According to DFT (r2SCAN), a (100)-oriented surface of monoclinic WAs2 (C2/m) (4.0 Å film) has an electronic density of states near the Fermi level (within about 0.2 eV) of 0.565 states/eV per atom.

At the DFT-PBEsol level, a (100)-oriented surface of orthorhombic GaAl4As5 (Imm2) (8.1 Å film) shows a calculated E_g of 1.1 eV.

At the rev-vdW-DF2 level, Ga at the Cd position (Ga(Cd)) in chalcopyrite CdGeAs2 (12.5% Ga) shows a calculated gap between the highest occupied and lowest unoccupied levels of 0.000 eV.

At the DFT (r2SCAN) level, monoclinic Sn2Ge3CSi4 (Cm) shows a mass per unit volume of 4.547 g/cm³, a mean nearest-neighbor separation of 2.284 Å, a unit-cell parameter a of 20.47 Å, a unit cell dimension b of 3.855 Å, a c lattice constant of 5.572 Å and a lattice angle β of the conventional cell of 105.7 °.